DFT results

Q: What does PBEsol give for the (100) surface of SiC (Pmma) (6.0 Å film)?
A: The work function is 4.39 eV.
Experimentally, SiC (phase not stated) has a work function of 3.5 eV (thermionic emission).

Q: What does PBEsol give for a (0001) film of Pt2Rh (about 14 Å thick ({111} on the underlying cubic axes), with Au for the outermost Pt)?
A: The work function is 5.34 eV.

Q: What does PBE give for a (001)-oriented slab of Ru (~10 Å thick, outermost Ru replaced by Cu)?
A: The work function is 4.40 eV.

Q: What does PBE give for the marcasite FeTe2 (001) surface (#58) (9.7 Å thick film)?
A: The work function is 4.78 eV.

Q: What does r2SCAN+D3(BJ) give for the α-SrSi2 (001) surface (4.9 Å thick film)?
A: The work function is 3.33 eV.

Task: estimate the PBEsol result for the (010) surface of TaWSi4 (Cmmm) (16.0 Å film).
Answer: work function 4.33 eV

Task: estimate the PBEsol result for the ordered Sc0.25In0.5Ga0.25N (11-20) surface (#166) (6.4 Å thick film).
Answer: work function 4.68 eV

Task: estimate the PBEsol result for the ordered Hf0.5Ti0.5Si (100) surface (#31) (3.7 Å thick film).
Answer: work function 4.21 eV

Task: estimate the PBE result for the (010) surface of ZrNbZn2 (Amm2) (6.3 Å film).
Answer: work function 3.59 eV

Task: estimate the r²SCAN result for the PtCu2 (010) surface (#11) (6.7 Å thick film).
Answer: work function 4.58 eV

Task: estimate the optB88-vdW result for the BaHfSbBi (11-20) surface (#160) (6.6 Å thick film).
Answer: work function 3.58 eV

Q: What does PW91 give for the (010) surface of W3MoSi8 (Cmmm) (3.9 Å film)?
A: The work function is 4.55 eV.